Computed values

* InAu$_{3}$Ca$_{4}$ in Pmmm, orthorhombic: DFT-r2SCAN plasma frequency 4.78 eV, Fermi velocity v$_{F}$ (rms) 6.91 ×10⁵ m/s, resistivity–mean free path product (ρλ) 16.8 ×10⁻¹⁶ Ω m², smallest intraband plasma frequency 4.24 eV, ω$_{p}$,max 5.47 eV, ρ × λ (best axis) 12.2 ×10⁻¹⁶ Ω m²
* MoBaTl$_{2}$Br$_{8}$ in P2/m, monoclinic: r2SCAN+U+rVV10 nearest-neighbour bond length d(Mo–Br) 2.57 Å, nearest-neighbour bond length d(Tl–Br) 3.11 Å, nearest-neighbour bond length d(Ba–Br) 3.24 Å
* MnZnN in Cm, monoclinic: DFT-r2SCAN average Bader volume per Zn atom 14.7 Å3, average Bader volume per Mn atom 9.7 Å3, average Bader volume per N atom 11.1 Å3
* TlGeClF$_{6}$ in P1, triclinic: r2SCAN shifted to the HSE06 gap refractive index for 589 nm light polarised at an angle of 27° to the b-axis 1.65, n at 589 nm along the indicatrix axis 18° from the crystallographic c axis 1.73, refractive index along the a axis at 589 nm 2.01